PBEsol at r2SCAN's lattice gives B on Si's site next to S on O's site in alpha-quartz SiO2 [P3221] (charge 0, C1 symmetry, local vibrational mode: the highest of 4, mainly a stretch of O-B) (remark: its lab check passed, but had no case like this) a harmonic vibrational wavenumber of 1227 cm^-1.
PBEsol at r2SCAN's lattice predicts that Ge on Si's site next to interstitial Cl in diamond cubic Si [Fd-3m] (charge +1, C1 symmetry, local vibrational mode: the only one, an asymmetric Si-Cl-Si stretch) (remark: may depend on the cell's size and k-points) has a harmonic vibrational wavenumber of 517 cm^-1.